| compound | space group | case | method | remark | result |
|---|---|---|---|---|---|
| monoclinic YNbSe4 | P2/m | W dopant on a Nb site, 1 in 4 | optB88-vdW | - | N(E) within ~0.4 eV of EF 0.306 states/eV per atom |
| rock salt hafnium monocarbide | Fm-3m | S dopant on a C site, 1 in 27 | DFT (r2SCAN) | - | N(E) within ~0.4 eV of EF 0.134 states/eV per atom |
| LiNi2Tl | P63/mmc | - | DFT-PBE | - | N(E) within ~0.4 eV of EF 0.708 states/eV per atom |
| orthorhombic FeCoPtNi | Pmmm | Cu dopant on a Co site, 12.5% Cu | DFT-PBEsol | - | N(E) within ~0.4 eV of EF 0.828 states/eV per atom; near-EF spin polarization -41.44 %; net spin magnetic moment per cell 42.98 μB; largest local magnetic moment (spin contribution) 2.881 μB |
| trigonal TaNb2WC2 | P3m1 | neutral missing C atom (next to 3 Nb and 3 W), 24-atom cell | DFT-PBE | - | N(E) within ~0.4 eV of EF 0.569 states/eV per atom |
| orthorhombic CaAg | Cmcm | neutral Ca self-interstitial, 24-atom cell | DFT-PBE | - | N(E) within ~0.4 eV of EF 0.585 states/eV per atom |
| orthorhombic platinum silicide | - | neutral Si-on-Pt antisite, 32-atom cell | DFT (r2SCAN) | - | N(E) within ~0.4 eV of EF 0.266 states/eV per atom |
| trigonal CoNi2Si6 | P-3m1 | Mn dopant on a Co site, 1 in 4 | DFT (LDA) | doubtful | N(E) within ~0.4 eV of EF 0.262 states/eV per atom |
| PtSeTe | - | neutral Se vacancy (site 1 of 3) in a sheet, 36-atom cell | DFT-PBE | - | N(E) within ~0.4 eV of EF 0.294 states/eV per atom |
| trigonal Ba3Ti2NbO9 | P-3m1 | - | RPBE | - | N(E) within ~0.4 eV of EF 0.197 states/eV per atom |
| hexagonal MoSiC2 | P6_3mc | Sb dopant on a Si site, 1 in 8 | DFT (r2SCAN) | - | N(E) within ~0.4 eV of EF 0.443 states/eV per atom |
| hexagonal In2Bi | P6_3/mmc | neutral missing In atom (11-fold site), 36-atom cell | DFT (LDA) | - | N(E) within ~0.4 eV of EF 0.461 states/eV per atom |
| monoclinic Ni7PtGeSi3 | Pm | - | DFT (LDA) | - | N(E) within ~0.4 eV of EF 0.398 states/eV per atom |
| δ-Pd2Al3 | - | neutral missing Al atom (11-fold site), 30-atom cell | DFT-PBEsol | - | N(E) within ~0.4 eV of EF 0.299 states/eV per atom |
| trigonal TaMoS2Se2 | P3m1 | - | optB88-vdW | - | N(E) within ~0.4 eV of EF 0.358 states/eV per atom |
| orthorhombic WTa | Ama2 | - | DFT-PBE | - | N(E) within ~0.4 eV of EF 0.881 states/eV per atom |